We ran r2SCAN meta-GGA on a (10-10)-oriented surface of beta-Ca3N2 (5.3 Å thin film) and found that its E_surf is 1.28 J m⁻². When rock-salt GaN (Fm-3m) is calculated with r2SCAN meta-GGA, the theoretical minimum direct band gap is 3.337 eV. When GaN (P63mc) is measured, the band gap is 3.39 eV (300 K). When a neutral native Hg interstitial in Ag2HgSe2 (C2/m) (35 atoms per supercell) is calculated with r2SCAN meta-GGA, the largest displacement of a host atom is 0.797 Å. When a 2D form of ordered Sb2Se1.5Te1.5 (Cm) (1L) is calculated with r²SCAN+D3(BJ), the cleaving energy is 0.32 J m⁻². When vanadium at the Mo position in rhombohedral MoB2 (sublattice concentration 1/8) is calculated with optB88-vdW, the DOS within ~0.4 eV of E_F is 0.320 states/eV per atom. When Fe2Co3PdPt (Cm) is calculated with DFT (PBEsol), the mean interatomic distance between platinum and its 12 nearest neighbouring atoms is 2.598 Å and the mean interatomic distance between palladium and its 12 nearest neighbouring atoms is 2.598 Å. We ran r2SCAN meta-GGA on a (1 1 0)-oriented surface of YAuAgAl (F-43m) (7.1 Å thin film) and found that its average nearest-neighbor distance is 2.751 Å, its z_max − z_min of the slab's atomic positions is 5.756 Å and its shortest interatomic contact is 2.649 Å. We ran HSE06 hybrid DFT on Cd substituting for Au in Y3Au2Al3 (P31m) (1 in 6) (remark: doubtful: it includes the strain energy of another functional's geometry) and found that its substitution energy is 1.42 eV. We ran DFT-LDA on Ti2WCo3Ge3 (Amm2) and found that its DOS within ~0.4 eV of E_F is 0.887 states/eV per atom and its largest local spin magnetic moment μ_spin is 0.001 μB. We ran PET-MAD-S 1.6 (machine-learned potential) on Bi6Sb3AsSe4 (P1) and found that its arithmetic mean of the Voigt and Reuss shear moduli is 15.77 GPa, its aggregate Young's modulus Y (VRH) is 40.69 GPa, its highest Γ-point phonon frequency of the simulation cell is 171.3 1/cm, its ΔE_mix vs. C2/m Bi3Sb2Se2 and C2/m Bi3As2Se2 is 4.833 meV atom⁻¹, its Voigt-Reuss-Hill Poisson ratio ν_VRH is 0.290 and its speed of sound (longitudinal, polycrystalline) is 2.668 km s⁻¹. When AuCu5Sn6 (P-3m1) is calculated with r2SCAN meta-GGA, the lattice parameter along the a axis is 4.173 Å and the unit cell dimension c is 15.39 Å. We ran DFT (PBEsol) on a neutral Si-site vacancy in CaNi3Si2 (P6/mmm) (36 atoms per supercell) and found that its DOS within ~0.4 eV of E_F is 0.534 states/eV per atom. When a (0 0 1)-oriented surface of GeTe2 (C2/c) (11.5 Å thin film) is calculated with HSE12s (remark: doubtful: this k-mesh is coarse for a metal), the electron affinity is 4.73 eV. We ran MACE-MPA-0 (machine-learned potential) on a (1 0 0)-oriented surface of Ca2Pt2Ge (Fdd2) (4.9 Å thin film) and found that its E_surf is 0.98 J m⁻². When a neutral Rh-on-Al antisite in Hf3RhCu2Al3 (P31m) (54-atom cell, from the pure elements) is calculated with HSE06 hybrid DFT (remark: doubtful: it includes the strain energy of another functional's geometry), the E_form is 0.73 eV. We ran vdW-DF3-opt2 on a (1 1 0)-oriented surface of V3Rh7 (C2/m) (14.5 Å thin film) and found that its work function is 4.93 eV. When the (10-10) surface of La2Cu3Al (P63/mmc) (9.6 Å film) is calculated with r²SCAN+SOC, the DOS within ~0.2 eV of E_F is 0.634 states/eV per atom. When Sr7Pd2Ag2 (Imm2) is calculated with HSE06 hybrid DFT, the DOS within ~0.4 eV of E_F is 0.507 states/eV per atom. When a (1 0 0)-oriented surface of LaMnRuP2 (I-4m2) (6.0 Å thin film) is calculated with DFT (PBEsol) (remark: doubtful), the theoretical bandgap energy is 0.00 eV. When KSr2BiO5 (Immm) is calculated with PBEsol+D3(BJ) (remark: doubtful: it includes the strain energy of another functional's geometry), the E_f is -2.10 eV per atom. We ran PET-OMat-S (machine-learned potential) on TaTi3Cu6Ga2 (Cm) and found that its arithmetic mean of the Voigt and Reuss shear moduli is 41.88 GPa, its aggregate Young's modulus Y (VRH) is 113.0 GPa, its highest Γ-point phonon frequency of the simulation cell is 258.9 1/cm, its ΔE_mix vs. Cmmm Ti2Cu3Ga and Cmmm Ta2Cu3Ga is 7.110 meV atom⁻¹, its Voigt-Reuss-Hill Poisson ratio ν_VRH is 0.349 and its speed of sound (longitudinal, polycrystalline) is 4.703 km s⁻¹. We ran DFT (PBEsol) on Nb at the W position (15-fold site) in W3CoB3 (Cmcm) (sublattice concentration 1/18) and found that its substitution energy is -0.69 eV. We ran r²SCAN-L on Ni at the Zn position (site 2 of 3) in Y6Zn5Sn (C2/m) (sublattice concentration 1/10) (remark: doubtful: it includes the strain energy of another functional's geometry) and found that its substitution energy is 0.16 eV. When KMnCl3 (P4/mbm) is calculated with r2SCAN meta-GGA (remark: not the ground state), the bulk modulus K is 37 GPa.